GaVF3 (R3m) by r²SCAN+U => heat of formation -2.40 eV atom⁻¹
Lu2PdN2 (P4/nmm) by r²SCAN => heat of formation -1.56 eV atom⁻¹
ScNbCo2Sb2 (I-42d) by GGA-PBE => heat of formation -0.63 eV atom⁻¹
Dy2CuO4 (I4/mmm) by r²SCAN => heat of formation -2.99 eV atom⁻¹
EuZr(BO3)2 (P2_1/m) by r²SCAN => heat of formation -3.10 eV atom⁻¹
ZrTi2O6 (P42/mnm) by GGA-PBE => heat of formation -3.12 eV atom⁻¹
Ba4Hf3O10 (I4/mmm) by GGA-PBE => heat of formation -3.24 eV atom⁻¹
Li2TiO3 (P4/nmm) by r²SCAN => heat of formation -2.78 eV atom⁻¹; vs experimental value: Li2TiO3 (C2/c): formation enthalpy = -1670.7 kJ/mol (298.15 K)